First-principles data

PBEsol gives Ru8Si (space group No. 139) a density of states within about 0.2 eV of the Fermi level of 0.917 states/eV per atom, a shear modulus (Hill average) of 149.9 GPa, a Young's modulus (Hill average) of 387.6 GPa, an elastic constant C11 of 505.4 GPa, an elastic constant C12 of 218.2 GPa and an elastic constant C13 of 214.8 GPa.